We ran HSE06-D3(BJ)//r2SCAN+rVV10 on the reaction SiH3* → SiH3(g) (desorption of a radical) at a surface C atom on otherwise H-covered 4H-SiC(000-1) (neighbouring C site occupied by H, cell area 0.98 nm²) (remark: not checked against measurements) and found that its desorption energy is 4.24 eV.
When the reaction CH3* → CH3(g) (desorption of a radical) at a surface Ga atom at the trench's edge on β2(2×4) reconstruction of otherwise bare GaAs(001) (next to an unterminated As atom, 2.55 nm² supercell) is calculated with r2SCAN+rVV10 (remark: not checked against measurements), the desorption energy is 1.58 eV.